Formula  Case  Functional  Remark  Result
bare Co(0001)  C atom (bonded to H, 2 C and Hf; one of 10 alike) of intact adsorbed HfCp2Cl2, coverage 1.19 per nm²  r²SCAN ΔSCF on r²SCAN+rVV10 geometries  its lab check passed, but had no case like this; the hole is probably overscreened in this small cell; a charge-transfer final state, so the main line may lie higher  C 1s core-level binding energy (CLBE, Fermi-level reference, aligned to one measured peak) 285.11 eV
hydroxylated monoclinic ZrO2(-111), with 4.5 bridging OH per nm²  C atom (bonded to 3 H and S) of intact adsorbed MeSO3H, coverage 0.75 per nm²  PBEsol ΔSCF on r²SCAN+rVV10 geometries  its lab check passed, but had no case like this; at best metastable, as a reacted form is lower; a bond of the surface opens  C 1s BE (vs. E_vac of the adsorbate-free surface, one-point calibration to experiment) 290.42 eV
hydroxylated β-Ga2O3(010), with 5.8 terminal OH and 5.8 bridging OH per nm²  C atom (in C5H7O2; bonded to 3 H and C; 2.8 Å above the adsorbate-free surface's top heavy atom) of reacted acetylacetone (enol) (split into C5H7O2 (on Ga) and H (on O)), coverage 0.73 per nm²  r²SCAN ΔSCF on r²SCAN+rVV10 geometries  its lab check passed, but had no case like this; other products may be lower  C 1s BE (vs. E_vac of the adsorbate-free surface, one-point calibration to experiment) 290.64 eV
hydroxylated hexagonal La2O3(0001), with 10.0 OH per nm²  C atom (bonded to 2 O and C, and to O of the surface) of intact adsorbed acetic acid, coverage 0.83 per nm²  r²SCAN ΔSCF on r²SCAN+rVV10 geometries  its lab check passed, but had no case like this; one of several forms of this termination; the surface is metastable, as it has a lower form; at best metastable, as a reacted form is lower; a bond of the surface opens; a little less sure, as it converged slowly  C 1s BE (vs. E_vac of the adsorbate-free surface, one-point calibration to experiment) 292.58 eV
uncovered (111) face of In2O3 in its bixbyite form  C atom (bonded to H and 2 C; one of 3 alike) of intact adsorbed pyridine, 0.56 nm⁻² coverage  PBEsol ΔSCF on r²SCAN+rVV10 geometries  -  C 1s BE (vs. E_vac of the adsorbate-free surface, one-point calibration to experiment) 290.81 eV
uncovered (111) face of copper  C atom (bonded to 3 H and Si) of intact adsorbed SiMe(NMe2)3, 1.14 nm⁻² coverage  RPBE ΔSCF on r²SCAN+rVV10 geometries  its lab check passed, but had no case like this; the hole is probably overscreened in this small cell  C 1s core-level binding energy (CLBE, Fermi-level reference, aligned to one measured peak) 284.72 eV
pristine MgO(100)  C atom (bonded to H and 2 C, and to Mg of the surface) of intact adsorbed hexafluoroacetylacetone (enol), 0.71 nm⁻² coverage  HSE06 ΔSCF on r²SCAN+rVV10 geometries  its lab check passed, but had no case like this; at best metastable, as a reacted form is lower; a bond of the surface opens  C 1s BE (vs. E_vac of the adsorbate-free surface, one-point calibration to experiment) 288.57 eV
hydroxylated α-Al2O3(0001), with 15.3 bridging OH per nm²  C atom (in a molecule with no bond to the surface; bonded to 3 H and C) of intact adsorbed BuPO3H2, coverage 0.73 per nm²  r²SCAN ΔSCF on r²SCAN+rVV10 geometries  its lab check passed, but had no case like this  C 1s BE (vs. E_vac of the adsorbate-free surface, one-point calibration to experiment) 289.81 eV
bare Mo(110)  C atom (in C5H5; bonded to H and 2 C, and to Mo of the surface) of the adsorbed product of the step CoCp2 → Co(C5H5)* + C5H5*, coverage 0.89 per nm²  PBEsol ΔSCF on r²SCAN+rVV10 geometries  its lab check passed, but had no case like this; the product may have lower forms  C 1s core-level binding energy (CLBE, Fermi-level reference, aligned to one measured peak) 284.17 eV
(0001)-oriented AlN with three-quarters of a monolayer of fluorine atoms, referenced to the topmost aluminum layer  C atom (bonded to 3 H and C) of intact adsorbed EtSH, 1.00 nm⁻² coverage  HSE06 ΔSCF on r²SCAN+rVV10 geometries  its lab check passed, but had no case like this; the slab has an unscreened polarization field; the slab's own field lowers the top's lines by roughly 0.55 eV against the substrate's; a bond of the surface opens  C 1s BE (vs. E_vac of the adsorbate-free surface, one-point calibration to experiment) 291.50 eV
α-cristobalite SiO2(101) surface with 4.9 single silanol groups per nm²  C atom (in C12H14O3Y; bonded to H, O and 2 C) of the adsorbed product of the step O-Y(MeCp)2* + O3 → O-Y(MeCp)(MeCpO3)* (earlier: Y(MeCp)3 binds at O-H and loses MeCp as MeCpH), 0.61 nm⁻² coverage  HSE06 ΔSCF on r²SCAN+rVV10 geometries  its lab check passed, but had no case like this; the product may have lower forms  C 1s BE (vs. E_vac of the adsorbate-free surface, one-point calibration to experiment) 291.83 eV
clean 4H-SiC (11-20)  C atom (bonded to H and 2 C; one of 2 alike) of intact adsorbed aniline, 0.93 nm⁻² coverage  PBEsol ΔSCF on r²SCAN+rVV10 geometries  -  C 1s BE (vs. E_vac of the adsorbate-free surface, one-point calibration to experiment) 289.80 eV; C 1s chemical shift referenced to the substrate's own C 1s line 1.70 eV
HfO2 (amorphous, 6.7 surface F per nm²)  C atom (bonded to 3 H and Al; C-Al 1.99 Å) of intact adsorbed AlMe3, 0.84 nm⁻² coverage  HSE06 ΔSCF on r²SCAN+rVV10 geometries  its lab check passed, but had no case like this; one small patch, and a learned potential made the glass; the surface is metastable, as it has a lower form  C 1s BE (vs. E_vac of the adsorbate-free surface, one-point calibration to experiment) 288.79 eV
Si0.5Ge0.5(100)-(2×1) slab whose dimer atoms each carry one Cl  C atom (bonded to 2 C and N) of intact adsorbed aniline, 0.82 nm⁻² coverage  PBEsol ΔSCF on r²SCAN+rVV10 geometries  one random arrangement of the alloy  C 1s BE (vs. E_vac of the adsorbate-free surface, one-point calibration to experiment) 291.44 eV
pristine Cu2O(111)  C atom (in C2H5; bonded to 3 H and C) of reacted ZnEt2 (split into C2H5Zn (on Cu and O) and C2H5O (with O from the slab, with no bond to the surface)), 0.81 nm⁻² coverage  PBEsol ΔSCF on r²SCAN+rVV10 geometries  its lab check passed, but had no case like this; another termination may be more stable; the surface is metastable, as it has a lower form; includes a rearrangement of the slab; other products may be lower  C 1s BE (vs. E_vac of the adsorbate-free surface, one-point calibration to experiment) 290.38 eV
uncovered (110) face of tungsten  C atom (bonded to H, 2 C and Ru; C-C 1.44 to 1.51 Å, C-Ru 2.15 Å; one of 2 alike) of intact adsorbed (benzene)(1,3-cyclohexadiene)ruthenium, 0.88 nm⁻² coverage  RPBE ΔSCF on r²SCAN+rVV10 geometries  its lab check passed, but had no case like this; partly dissociated, with a bond stretched by over 18%  C 1s core-level binding energy (CLBE, Fermi-level reference, aligned to one measured peak) 283.87 eV